Computed values

Calculations on a sheet of YScCl6 (R3) (2 layers) with HSE06 yield a computed minimum direct energy gap of 5.715 eV.
Calculations on the (11-20) surface of SnGe2 (P-3m1) (4.3 Å film, hydrogen-capped) with PBE yield a computed minimum direct energy gap of 1.822 eV.
With PBE, we obtain for tetragonal ordered Mg₀.₆Zn₀.₄O (I4/mmm, no. 139) a computed minimum direct energy gap of 3.207 eV.
Calculations on monoclinic LiLa₂TaO₆(010) surface (P2₁/c, no. 14) (5.8 Å thick film) with HSE06@PBE yield a computed minimum direct energy gap of 4.851 eV.